DFT results

According to r2SCAN, SrCa3Ag6Ga2 (R3m) has a N(E) within ~0.4 eV of E_F of 0.462 states/eV per atom.

At the MVS level, Au₃Sn₆BiSb₂ (C2/m, No. 12) (-0.75% uniaxial strain along [001]) shows a N(E) within ~0.4 eV of E_F of 0.408 states/eV per atom.

According to PBEsol, ordered Ba₀.₅Sr₀.₅Bi₅ (C2/m, No. 12) has a N(E) within ~0.4 eV of E_F of 0.521 states/eV per atom.

According to PBEsol, MoNb₅N₆ (P6̄m2, No. 187) has a N(E) within ~0.4 eV of E_F of 0.281 states/eV per atom, a polycrystalline shear modulus in the Voigt-Reuss-Hill approximation of 193.9 GPa, a VRH-averaged elastic modulus E of 490.1 GPa, an elastic stiffness constant C11 of 619.6 GPa, an elastic stiffness constant C12 of 225.4 GPa and an elastic stiffness constant C13 of 194.1 GPa.

According to LAK, Ta₂NbN₃ (P6̄2c, No. 190) has a N(E) within ~0.4 eV of E_F of 0.094 states/eV per atom.

At the vdW-DF2 level, Pd₃Ag (C2/m, No. 12) shows a N(E) within ~0.4 eV of E_F of 1.518 states/eV per atom.

At the r2SCAN+D3(BJ)-ATM+SOC level, ordered GeS₁.₂₅Se₀.₇₅ (Pm, No. 6) (on the lattice of Pt4S5Se3) shows a N(E) within ~0.4 eV of E_F of 0.130 states/eV per atom.

According to vdW-DF3-opt2, Zr4AsP (Imma) has a N(E) within ~0.4 eV of E_F of 0.607 states/eV per atom.